Within GGA-PBEsol, an individual ruthenium adatom on a two-monolayer pseudomorphic copper film on Mo(110) (remark: the same calculation in r2SCAN+rVV10 missed its lab check on metal adatoms; the adatom is metastable, as it's lower once it enters or rearranges the surface; the adatom is partly embedded, or the surface buckles under it; probably depends on the cell's size; functionals disagree on its spin; the added element's arrangement is assumed) is found to have an adsorption energy relative to the free atom (negative = bound) of -5.749 eV.
Si on Hf's site next to interstitial Cu in monoclinic HfO2 (space group P21/c) (charge +2, spin 1/2, about C1 symmetry, nucleus: O with 1 Cu at 1.92 Å and 3 Hf at 2.13 to 2.17 Å, 1.92 Å from the atom with the most spin) was studied in HSE, where its integrated p spin density inside the atomic PAW sphere equals 0.060 electrons.
A random distribution of Mg on the Rh sublattice of cubic Rh (space group #225) (mean over directions with stationary atoms, 5.8 defects for every 100 sites of the host lattice) was studied in r2SCAN + Kubo-Greenwood on PBEsol geometries, where its electrical resistivity in the T → 0 limit equals 19.1 uOhm cm and its concentration-normalised residual resistivity of the defects equals 3.3 μΩ cm per % of sites.
A Mo atom (bonded to 1 Si at 2.47 Å and 12 Mo at 2.62 to 3.15 Å; bonded to the added Si; 2.3 Å into the electrode from the electrode's outer plane) at Si on Mo's site (0.4 Å into the electrode from the electrode's outer plane) in a stack of Mo(110)/m-HfO₂(010)/Mo(110) stack with 5.6 extra O atoms per nm² was studied in PBEsol ΔSCF on r2SCAN geometries (remark: atoms' shifts narrowly missed their lab check; one small model of the interface; includes a wider rearrangement of the stack), where its Mo 3d5/2 XPS peak position in binding energy (EF = 0, calibrated to one measured peak) equals 227.99 eV, its Mo 3d core-level shift relative to the mean binding energy inside the defect-free electrode equals -0.20 eV, its initial-state term of the Mo 3d XPS chemical shift, measured from the mean peak position within the electrode of the model without the defect equals -0.19 eV and its contribution of final-state effects to the molybdenum 3d XPS shift from the mean peak position inside the electrode of the defect-free system equals -0.01 eV.
Within PBEsol ΔSCF on r2SCAN+rVV10 geometries, an N atom (bonded to 3 F, and to W of the surface) of intact adsorbed NF3 on clean W(110) surface (adsorbed at an areal density of 0.88/nm²) (remark: not checked against measurements; at best metastable, as a reacted form is lower) is found to have a work-function-corrected N 1s binding energy shift vs. N with 3 bonded F neighbours in NF₃ vapour (Φ of the adsorbate-free surface added) of -4.43 eV.
The ligand transfer O* + SOF2 → O-SOF* + F*, which hands F to a top Si atom (originally bonded to 4 O) on amorphous SiO₂ (1.4 free OH per nm²) (1.45 nm² slab cell) was studied in r2SCAN+rVV10 (remark: not checked against measurements; one patch of a glass that a learned potential made; the site is in a strained three-membered ring; the surface is metastable, as it has a lower form), where its Ea from the adsorbed state equals 1.26 eV, its energy of the transition state relative to the isolated reactants equals 0.77 eV, its backward reaction barrier equals 2.74 eV and its overall barrier height, max(Ej − Ei) for state j after state i equals 1.26 eV.
The Ga_Si–V_Ge center in zincblende Si₀.₅Ge₀.₅ (space group #216) (ordered alloy, total magnetic moment 0 μB for q = +1 and 1 μB for q = 0) was studied in r²SCAN (remark: the same atoms are lower as another defect; one charge would lose its carrier to a band; such values missed their lab check), where its reorganisation energy λ for q = +1, starting at the q = 0 equilibrium geometry equals 0.07 eV, its Huang–Rhys S of the final charge state +1 after a vertical transition at the geometry of charge state 0 equals 6.5, its ħΩ (charge +1, +1/0 configuration coordinate) equals 10 meV, its reorganisation energy λ for q = 0, starting at the q = +1 equilibrium geometry equals 0.06 eV, its Huang–Rhys S of the final charge state 0 after a vertical transition at the geometry of charge state +1 equals 6.5 and its ħΩ (charge 0, +1/0 configuration coordinate) equals 9 meV.
Within r2SCAN+rVV10, the etch step (*Si)2SiBr2 → the surface without it + SiBr2(g) (SiBr2 leaving; once the site has reacted with 1 HBr) on Si(111) with a monolayer of H (one on each outermost Si atom) (A_cell = 1.15 nm²) (remark: its k-points omit Γ, so the gap may be too wide) is found to have a slab HOMO energy vs. vacuum before the reaction step of -5.39 eV, a vacuum-referenced lowest unoccupied eigenvalue of the slab prior to the step of -3.91 eV, a slab HOMO energy vs. vacuum after reaction, with any gas-phase product removed of -5.02 eV and a vacuum-aligned lowest unoccupied level of the product slab, free of gaseous products of -4.26 eV.
Within harmonic transition-state theory on r2SCAN+rVV10//rev-vdW-DF2, Ni(PF₃)₃(ads) → Ni(PF₃)₂(ads) + PF₃(ads) on Ni₂Al₃(10-11) with Al termination (remark: the same calculation in rev-vdW-DF2 missed its lab check on barriers; no saddle was found on the path) is found to have a base-10 logarithm of the forward reaction rate constant in s⁻¹ at 200 °C of 13.0, a base-10 logarithm of the forward reaction rate constant in s⁻¹ at 300 °C of 13.1 and a base-10 logarithm of the forward reaction rate constant in s⁻¹ at 400 °C of 13.1.
an α-In2Se3-type monolayer of Ga2SSe2 (Se-Ga-S-Ga-Se from the bottom) (in a form that is polar, but stacked as AbBaC, on the polar form's lattice) was studied in r²SCAN (remark: not checked against measurements), where its energy relative to the polar phase equals 11.57 meV per 5-atom cell.
the fcc Cu Σ3(112)[1-10] symmetric tilt GB with Mo solute (sitting substitutionally on Cu positions, solute excess counted as 1.6 solute atoms per nm²) was studied in LDA + Landauer transport (remark: the same calculation in r2SCAN missed its lab check on pure metals' clean boundaries; what a magnetic solute adds depends strongly on the functional; the functionals differ on the solute's moment; may not be converged; its magnetic state is unsure), where its solute-induced increase in specific grain boundary resistance equals 0.552 fΩ m², its RA equals 0.653 fΩ m², its mean electron reflection probability equals 42.4 % and its Landauer conductance per unit area equals 0.6493 ×10¹⁵ S/m².
A Kᵢ center in monoclinic Al3 N4 Y1 (space group #8) (ordered phase of the alloy, optimal growth conditions for incorporation, K chemical potential 0 eV relative to its elemental reference) was studied in r2SCAN with HSE06 band edges (remark: a lower state may be missing; not checked against measurements), where its formation energy at the VBM for charge state -1 equals 8.29 eV and its formation energy at the VBM for charge state -2 equals 12.26 eV.
Within LC-ωPBE-D3(BJ)/SMD//B3LYP-D4 with no outer waters, the aqueous speciation reaction [RuO(OH)₄] + C₂H₄O₂ = [RuO₂(C₂H₃O₂)(OH)(H₂O)] + H₂O (ligand, in any protonation state: acetate) (remark: not checked against measurements, and ωB97M-V/SMD's mean absolute error on binding constants is 9.3 log units) is found to have a logarithmic equilibrium constant log K at 25 °C of -1.6.
The reaction Zr(NMe2)4 → Zr(NMe2)3* + NMe2* (dissociative adsorption) on bare anatase TiO2(101) (1.16 nm² cell) was studied in r2SCAN+rVV10, where its slab HOMO energy vs. vacuum before reaction equals -7.85 eV, its lowest unoccupied eigenvalue of the slab prior to the step (E_vac = 0) equals -4.97 eV and its change in the supercell dipole normal to the surface (positive outward), products adsorbed vs. before the step equals 0.77 e Å.
the reaction TaH3Cp2(g) + 2 SiH4(g) → TaSi2(s) + 5 C2H2(g) + 11/2 H2(g) was studied in optB88-vdW//rev-vdW-DF2 (remark: this method missed its lab check, putting depositions too far uphill), where its reaction energy (electronic) equals 9.93 eV, its reaction free energy at 200 °C with each gas at 1 bar equals 4.15 eV, its reaction free energy at 300 °C with each gas at 1 bar equals 3.08 eV and its reaction free energy at 400 °C with each gas at 1 bar equals 1.99 eV.
Fe (space group Im-3m) (in tension along [110], other stresses relaxed) was studied in GGA-PBEsol, where its magnetic moment per 1-atom cell at 12.5% tensile strain equals 2.26 Bohr magnetons.
Within ωB97M-V/SMD//B3LYP-D4, the arsenic-doped silicon cluster model SiF₃–AsH₂ undergoing Si–As bond cleavage by HF₂⁻ (aq) (3 extra explicit H2O, [etchant] = 1 M, associative pathway) (remark: this method missed its lab check; no saddle was found, so a constrained structure stands in for it) is found to have a relative electronic energy of TS1 (Si–F bond forming, separated reactants = 0) of -19.6 kJ/mol.
Within rev-vdW-DF2, an ordered monolayer of the carboxylic acid C9H18O2 (R-COOH → RCOO* + ½ H2, R = octyl) on theta-TaN(0001) terminated by Ta (packing density 3.84 molecules/nm², 2 per supercell) (remark: this kind of calculation missed its lab check; such changes were mostly too negative; a carboxylate has bent over, and binds through its carbon too) is found to have a work function change upon coating of -2.35 eV.
the reaction Ir(Cp)* + O* → Ir(cyclo[CCHCHCHCH])* + OH* on Ir(100) was studied in rev-vdW-DF2 (remark: this method missed its lab check), where its barrier height from the separately adsorbed reactants equals 1.45 eV.
Within binary-encounter-Bethe (BEB) theory on G0W0 levels//ωB97X-D3(BJ), gaseous AlHMe (name: hydrido(methyl)aluminium) (remark: not checked against measurements) is found to have a Maxwellian electron-impact ionization rate coefficient at Te = 2 eV of 5.7e-16 m³/s, a Maxwellian electron-impact ionization rate coefficient at Te = 3 eV of 3.3e-15 m³/s, a Maxwellian electron-impact ionization rate coefficient at Te = 5 eV of 1.6e-14 m³/s and a Maxwellian electron-impact ionization rate coefficient at Te = 10 eV of 6.7e-14 m³/s.
Within LAK on r2SCAN geometries, an O atom (neighbours Ga at 1.87 Å (which has 4 O), Ga at 1.91 Å (4 O), Zn at 1.94 Å (4 O); 2.72 Å from the defect) at an O vacancy holding one H (charge 0; as H on metal; the missing O was bonded to 2 Ga and 1 Zn; nearest metals Ga at 1.6 Å, Zn at 1.8 Å, Ga at 3.0 Å, Zn at 3.3 Å and Ga at 3.4 Å) in amorphous GaZnO_x (Ga/Zn = 2/1) (remark: a learned potential made the glass; this form is never the stable one in HSE06) is found to have an atomic s spin population ρs in the PAW sphere of 0.013 electrons and a p component of the local spin magnetization in the PAW sphere of 0.075 electrons.
Within r2SCAN+rVV10 with HSE06 band edges, a Taᵢ center in cristobalite-like GeSe₂ (space group #122) (optimal growth conditions for doping, Ta at -1.97 eV on a chemical-potential scale where the pure element is 0) (remark: a lower state may be missing; not checked against measurements) is found to have a formation energy with the Fermi level at midgap of 3.42 eV.
a substitutional H on an O site in amorphous tin zinc oxide (Sn/Zn = 1/2) was studied in HSE06 (relaxed in HSE06) (remark: a learned potential made the glass; not checked against measurements), where its standard deviation among sites of the energy per H to fill the vacancy from gaseous H₂, empty vacancy at q = 0, filled vacancy at q = +1, Fermi level at the conduction band edge equals 0.27 eV and its standard deviation among sites of the energy per H to fill the vacancy from gaseous H₂, empty vacancy at q = +2, filled vacancy at q = +1, Fermi level at the conduction band edge equals 0.43 eV.
the reaction Cu(P(CH3)3)(acac)* → Cu(acac)* + P(CH3)3* on Al-terminated θ-CuAl2(001) precovered with 5.5 CH3 per nm² (1.83 nm² cell, acac: acetylacetonate) was studied in optB88-vdW//rev-vdW-DF2 (remark: the same calculation in rev-vdW-DF2 missed its lab check on clean surfaces' barriers; the saddle has no imaginary mode on a rigid slab; the surface itself rearranges; the layer rearranges into a higher form than its reference, and a lower one may exist; further bonds break past the saddle), where its transition-state energy referenced to the vapor-phase reactant equals -1.61 eV.
Within r2SCAN+rVV10, a GaAs(110) slab with 2.2 HBr per nm² adsorbed on its originally bare surface (1.35 nm² slab cell) is found to have a back bonds broken per computational cell of 0.
Within DD-PBE0 on HSE06 geometries, a Pt_Ga center in wurtzite GaN (space group #186) (charge +1, spin 1, about Cs symmetry, nucleus: Pt with 4 N at 1.99 to 2.11 Å, part of the defect and with the most spin) (remark: transition-metal guests' couplings missed their lab check; the ground state is unsure; the orbital term is left out, and may be large) is found to have an axial hyperfine parameter b for platinum-195 (defined by A∥ = a + 2b) of -168 MHz.
the gas-phase reaction Mo(thd)3 + NH3 → Mo(NH2)(thd)2 + Hthd (thd: 2,2,6,6-tetramethyl-3,5-heptanedionato) was studied in transition-state theory on ωB97M-V (remark: not checked against measurements; a lower saddle may have been missed; the barrier from the reactants' complex may be much higher), where its base-10 logarithm of the per-molecule reaction rate in s⁻¹ at 200 °C and p(co-reactant) = 100 Pa equals -20.9, its base-10 logarithm of the per-molecule reaction rate in s⁻¹ at 300 °C and p(co-reactant) = 100 Pa equals -17.2 and its base-10 logarithm of the per-molecule reaction rate in s⁻¹ at 400 °C and p(co-reactant) = 100 Pa equals -14.5.
C on Ge's site next to N on Ge's site in diamond-cubic Ge (space group Fd-3m) (at the measured lattice, charge -2, spin 1/2, about C1 symmetry) was studied in DD-PBE0 on HSE06 geometries (remark: probably depends on the cell's size), where its net unpaired spin on all carbon atoms combined equals 0.00 electrons, its net unpaired spin on all germanium atoms combined equals 1.00 electrons and its net unpaired spin on all nitrogen atoms combined equals 0.00 electrons.
Within TASK, carbon substituting for oxygen together with added hydrogen near the amorphous HfO₂/amorphous InGaZnO₄ interface (0.9 Å into the a-InGaZnO₄ from interface 1) (remark: one site in one model; one charge is only metastable; the glass itself may hold the carrier; includes a wider rearrangement of the stack; an unsure charge correction; the same calculation in HSE06 missed its lab check) is found to have an ε(+5/+4) − E_VBM, a-InGaZnO₄ of 2.68 eV and an ε(+3/-1) − E_VBM, a-InGaZnO₄ of 2.78 eV.
The etch step CF4(g) → CF2 (on 1 N) + 2 F (each on 1 Al), with the surface's Al-N formed, and Al-N parted (CF4 breaking its C-F bond) on bare AlN(10-10) (0.93 nm² cell) was studied in transition-state theory on r2SCAN+rVV10 (remark: not checked against measurements; a lower path may exist; crowded by its periodic images), where its log10 of the forward rate per vacant site (s⁻¹) from the gas at a reactant partial pressure of 1 Torr and 25 °C equals -8.1, its log10 of the forward rate per vacant site (s⁻¹) from the gas at a reactant partial pressure of 1 Torr and 250 °C equals -3.1, its log10 of the forward rate per vacant site (s⁻¹) from the gas at a reactant partial pressure of 1 Torr and 600 °C equals -0.2, its log10 of the rate constant in s⁻¹ for passage from the adsorbed state through the TS at 25 °C equals -3.6, its log10 of the rate constant in s⁻¹ for passage from the adsorbed state through the TS at 250 °C equals 3.7 and its log10 of the rate constant in s⁻¹ for passage from the adsorbed state through the TS at 600 °C equals 7.7.
an AsGaIn≡As• centre near the interface of Al₂O₃ on As-terminated In₀.₅Ga₀.₅As(001) (1.4 Å into the In0.5Ga0.5As from interface 2, the lower As-terminated (001) face of In0.5Ga0.5As against Al2O3, total charge 0, reaction: among the atoms of As-H + HF, a step that breaks As-H, As-H and Al-F and forms As-F and H-H) was studied in HSE (remark: one path at one site in one model; a more direct path may be much lower; an end point may not be fully relaxed; more than one step, with one saddle converged; not checked against measurements), where its transition-state energy ETS referenced to the isolated neutral passivated dangling bond and HF(g) equals 0.81 eV.
Within a mean-field microkinetic model on rev-vdW-DF2 (worse than guessing on published processes), thermal ALD of TiSi2 on Si/Ti-terminated C54-TiSi2(131) (axes a < b < c) from TiCpCl3, then SiHCl3, then H2 (doses: 10 Pa for 2 s then 100 Pa for 10 s then 100 Pa for 10 s, with 5 s purges) (remark: this model missed its lab check; the model has no sink for the precursor's carbon, so any that stays limits growth; some by-products' volatility is assumed; etching, with solid TiC favoured; that may be false, as this functional puts deposition too far uphill; etching may be this functional's error) is found to have a net GPC (Si, 400 °C) of -1.6 atoms/nm² and a net GPC (Ti, 400 °C) of -0.81 atoms/nm².